| crystal | space group | functional | result | expt. |
|---|---|---|---|---|
| RhTe2 (rhodium telluride) | Pnnm | r²SCAN | calculated density 8.22 g/cm³; energy relative to competing phases 50 meV per atom; cohesive energy (E_coh) 3.75 eV/atom; density of states at the Fermi energy 0.75 per eV per atom | RhTe2 (pyrite, Pa-3): density = 8.89 g/cm³ (polycrystal, X-ray density from lattice parameter) |
| RbGeCl3 | P-3m1 | r2SCAN+rVV10 | calculated density 2.80 g/cm³; energy relative to competing phases 54 meV per atom; cohesive energy (E_coh) 3.28 eV/atom | - |